Calculated properties

At the rev-vdW-DF2 level, Ru(CH2CHCHCH2)* + O* -> Ru(CH2CHCCH2)* + OH* on Ru (10-15) shows a length of the breaking C-H bond in the transition state of 1.39 Å, a H-O separation at the saddle point for the nascent bond of 1.29 Å, an imaginary frequency of the transition state (magnitude, rigid slab) of 1510 1/cm, a net Bader charge of the adsorbate at the transition state of -0.96 e and a ZPE(TS) − ZPE(reactant state) of -0.17 eV.